Computed values

## BiSbSeTe2 (R3m), sheet, 2 layers
PBE+D3(BJ) results
avg. NN distance rNN: 3.008 angstrom
distance between the outermost atomic planes: 17.04 angstrom
average interlayer spacing: 9.891 angstrom

## gamma-LiFeO2 (I41/amd)
DFT-PBE results
remark: not the ground state
computed Eg: 0.0 eV

## InGa3Te4 (I-42m)
DFT-PBE results
formation enthalpy: -0.2 eV/atom

## NiSi2, slab model of the (111) surface, thickness ~9 Å, V replacing the outermost Si atoms
BLYP results
total magnetic moment per atom: 0.3 μB per atom